DFT-HSE06 gives RaMgSbH [P3m1, No. 156] (at the lattice parameters of RaMgAsH) an electron band mass of 0.28 m_e.
MS-B86bl gives MgRh2CoC [P4/mmm, No. 123] a D(E) averaged from about 0.2 eV below to about 0.2 eV above E_F of 0.352 states/eV per atom, a spin polarization around the Fermi energy of -58.79 % and a largest on-site spin moment of 1.116 Bohr magnetons.
TM predicts that TaVSi6C8 [Pm] has an optical reflectivity at a wavelength of 589 nm of 32.16 %, a n(589 nm) of 3.431, an optical extinction coefficient at a wavelength of 589 nm of 0.772, a n(193 nm) of 3.066 and an optical extinction coefficient at a wavelength of 193 nm of 1.705.
DFT-r2SCAN gives TlFeSe2 [C2/m, No. 12] (under uniaxial strain of -3% in the [010] direction) (remark: not the ground state; doubtful) a D(E) averaged from about 0.2 eV below to about 0.2 eV above E_F of 0.759 states/eV per atom, an E_strain of 6.871 meV/atom and a uniaxial stress (tension positive) of -2.903 GPa.